RuPd7 [Fm-3m, cubic], neutral Ru monovacancy, 32-atom cell, Ru-rich growth conditions
functional: PBEsol
remark: doubtful
formation energy: 0.59 eV

Cd2ZnSeTe2 [Cm], (010) surface, 8.8 Å film
functional: HSE06
theoretical band gap: 2.36 eV

Sr2MgIr4Ge3 [P-4m2], Li substituting for Mg, 1 in 4
functional: r²SCAN+SOC
remark: doubtful: it includes the strain energy of another functional's geometry
substitution energy: 0.30 eV

FeRh4Si2(10-11) [R-3m, rhombohedral], 3.5 Å slab
functional: vdW-DF-C09
remark: doubtful
spin polarisation near the Fermi level: -31.88 %